Simulation summary

With LDA on r2SCAN+rVV10 geometries, we obtain for an unsupported 12-cation-layer (011) slab cleaved from ferroelectric o-ZrO₂ (Pca21) (polar axis c, with 1 × (F⁻ added on the positive face and O replaced by F on the negative face) per 38 Å² cell) (remark: not checked against measurements; the bare film is only metastable) an energy change from the bare film (per pair of charges put on the faces, taking up HF and giving off H2O, negative if favorable) of -4.763 eV. With r²SCAN, we obtain for Ti on Ag's site at the coherent twin boundary on (111) in Ag (Fm-3m) (remark: this method missed its lab check) a change in the fault energy per 1% of sites (estimated for a dilute random solution) of 1.3 mJ/m². With r2SCAN+rVV10 with HSE06 band edges, we obtain for a Sn_Sb center in orthorhombic antimony(III) selenide (Pnma) (on the 4c site with 5 Se neighbours at a mean 2.84 Å, with the pure elements as reservoirs) (remark: not checked against measurements) a formation energy with Fermi level in mid gap of -0.15 eV and a most stable charge with Fermi level in mid gap of -1 e. With DD-PBE0 on HSE06 geometries, we obtain for a Re_Si center in β-trisilicon tetranitride (P6₃/m) (charge +1, spin 1, about Cs symmetry, nucleus: Si with 4 N at 1.71 to 1.74 Å, 3.01 Å from the atom with the most spin, mean of 2 alike) a net spin on the atom (in its Voronoi cell) of 0.014 electrons. With r2SCAN+rVV10, we obtain for a surface O atom (bonded to 2 Al; 4.9 Å below the adsorbate-free surface's top heavy atom) beside reacted ZrCp(NMe2)3 (turned into C11H24N3Zr (with H from the slab, on O)) on a-Al₂O₃ with OH coverage of 7.2 nm⁻² (coverage 0.45 per nm²) (remark: one small patch, and a learned potential made the glass; the surface is metastable, as it has a lower form; other products may be lower) a shortest bond length O-Al of 1.70 Å and a longest bond length O-Al of 1.72 Å. Calculations on monolayer-H-terminated 4H-SiC(000-1), one H per surface C atom, after adsorbing 4.1 H per nm² (0.98 nm² cell) with r2SCAN+rVV10 (remark: a rebuilt layer, which a real surface needn't reach; on the hexagonally stacked one of this polytype's two terraces) yield a mean Bader charge before the modification (surface C bonded to 1 H of the added atoms) of -2.89 e, a mean Bader charge after the modification (surface C bonded to 1 H of the added atoms) of -2.17 e, a mean length of the intact back bonds to Si before the modification (surface C bonded to 1 H of the added atoms) of 1.884 Å and a mean length of the intact back bonds to Si after the modification (surface C bonded to 1 H of the added atoms) of 1.866 Å. With r²SCAN, we obtain for an O atom (bonded to 2 In and 1 Ga; 2.92 Å from the defect) at an O vacancy (charge +2; the missing O was bonded to 2 In and 1 Ga; nearest metals In at 2.2 Å, In at 2.3 Å, Ga at 2.8 Å, Ga at 3.3 Å and Ga at 3.5 Å) in amorphous indium-gallium oxide (1:2 In:Ga) (remark: not checked against measurements; a learned potential made the glass; includes a lasting rearrangement of the glass; without the cell's charged background, about 0.2 eV higher per unit of positive charge; with the core hole its sign may differ) an initial-state O 1s binding-energy shift (relative to its element's mean in the defect-free film) of 0.00 eV and an initial-state O 1s binding-energy shift (relative to the same atom without the defect) of 0.20 eV. Calculations on CH3 adsorbed on Al/Sc-terminated Al3Sc(111) precovered with 2.5 (MeCp) per nm² (2.03 nm² cell) with r2SCAN+rVV10//rev-vdW-DF2 (remark: the same calculation in rev-vdW-DF2 missed its lab check on clean surfaces; the surface itself rearranges; may include a further rebuilding of the surface; the clean surface's cell may differ in width) yield a change in adsorption energy from the clean surface (positive if weaker) of 0.25 eV. With r²SCAN, we obtain for P-substituted ZnO (P63mc, Zn-site dopant fraction 1.39%, dopant density 5.9×10²⁰ cm⁻³) (periodic array of neutral dopants, at the undoped r2SCAN lattice, site symmetry 3m, no spin-orbit coupling) (remark: not checked against measurements) a shift of the valence band edge on doping (aligned at the host's cores) of 0.014 eV, a spectral weight kept by the valence band edge of 88 %, a share of the valence band edge on P of 0.0 %, a shift of the conduction band edge on doping (aligned at the host's cores) of -0.094 eV, a spectral weight kept by the conduction band edge of 96 % and a share of the conduction band edge on P of 0.6 %. With DD-PBE0 on r2SCAN+rVV10 geometries, we obtain for rock-salt MgO with 2 Li for Mg and 2 F for O in 16 formula units (lowest arrangement found, stress-free, space group Fmmm) (remark: not checked against measurements) a calculated band gap of 8.16 eV. Calculations on adsorbed O₃ on Rh(211) with preadsorbed O at 7.5 atoms/nm² (1.07 nm² cell) with RPBE//rev-vdW-DF2 (remark: the same calculation in rev-vdW-DF2 missed its lab check on clean surfaces; a stray imaginary mode, so a lower structure may lie near; an adsorbed state may be short-lived; it may split as it lands) yield an adsorption energy (negative if bound) of -0.93 eV and a change in adsorption energy from the clean surface (positive if weaker) of 1.44 eV. Calculations on Si on Sb's site at the Al core of the 30° Shockley partial in AlSb (F-43m) (Burgers vector 1/6⟨112⟩, line along ⟨110⟩, glide plane (111), core structure: glide set, with its core atoms paired along the line, one defect per 17.5 Å of line) with r²SCAN (remark: this method missed its lab check in Si; includes the potential of a charged line, which depends on the cell) yield a binding energy to the dislocation (positive if they attract, Fermi level 0.14 eV above the valence band) of 0.47 eV and a binding energy to the dislocation (positive if they attract, Fermi level 1 eV above the valence band) of -0.05 eV. Calculations on a Zn atom (bonded to 4 O; 3.20 Å from the defect) at interstitial H (charge -1; as H on metal; nearest metals In at 1.8 Å, In at 1.9 Å, In at 2.7 Å, In at 3.0 Å and Zn at 3.2 Å) in amorphous mixed oxide of indium, gallium and zinc in the atomic proportions 3:2:1 with HSE06 on r2SCAN geometries (remark: such values missed their lab check; a learned potential made the glass; usually not the lowest form at this charge; the sign means little, as η is near 1) yield a quadrupole coupling C_Q of ⁶⁷Zn of -13.3 MHz. Calculations on the gas-phase DEA channel AlCl(NiPr₂) + e⁻ → AlCl⁻ + NiPr₂ with CCSD(T)//ωB97X-D3(BJ) (remark: not checked against measurements) yield a thermochemical threshold energy at 0 K of 1.72 eV. With rev-vdW-DF2, we obtain for Pt-doped ferromagnetic Ni(111) (one Ni site substituted, 2.0 Å below the surface) a height of Pt above the clean surface's top atoms of -1.94 Å, a displacement of Pt from the lattice site of 0.06 Å, a distance from Pt to the nearest Ni of 2.51 Å, a Bader charge of Pt of -0.50 e, a change in the slab's magnetic moment of -0.2 μB and a largest displacement of a host atom of 0.11 Å. With r²SCAN, we obtain for an In atom (bonded to 5 O; to 6 O without the defect; 2.80 Å from the defect) at an O vacancy holding one H (charge -1; as H on metal; the missing O was bonded to 3 In and 1 Ga; nearest metals In at 1.8 Å, Ga at 1.9 Å, In at 2.4 Å, In at 2.8 Å and In at 3.4 Å) in amorphous In-Ga-Zn oxide (In:Ga:Zn = 10:1:1) (remark: such values missed their lab check, which had only other elements; a learned potential made the glass; it may ionize in a larger cell; metals trap two of the electrons, and in HSE06 such forms are almost never as stable as charge +1) a quadrupole coupling C_Q of ¹¹⁵In of 310 MHz and a field-gradient asymmetry η of 0.30.